Formula	Symmetry	Case	Method	Volume [Å³ per atom]
ThCr2Si2-type SrCo2Si2	-	(001) in-plane biaxial strain of +1%	HSE	16
ordered Fe2Sb0.25As0.75	I4mm, #107	-	HSE	15
Ta2RuAl	Immm, #71	-	HSE	16
Cd4Co	I4/m, #87	-	r²SCAN	19
CaMnBr5Cl	P1, #1	-	r2SCAN+rVV10	29
HfZr2S5Se	P3m1, #156	-	HSE06+D3(BJ)	22
AgSiP	R3m, #160	-	SOGGA	20
Hf2Mo	Cmcm, #63	-	HSE	20